Simulation summary

reaction CH$_2$C(O)CHC(CH$_2$)O* + O* → CH$_2$C(O)CHC(CH)O* + OH* on the Mo(321) surface; RPBE//rev-vdW-DF2; activation barrier from reactants adsorbed at infinite separation 1.36 eV
reaction Ru(CH2CHCHCH2)(PhEt)* + O* → Ru(CH2CHCHCH)(PhEt)* + OH* on Ru(10-11), PhEt: ethylbenzene; optB88-vdW//rev-vdW-DF2 (remark: the same calculation in rev-vdW-DF2 missed its lab check); activation barrier from reactants adsorbed at infinite separation 1.57 eV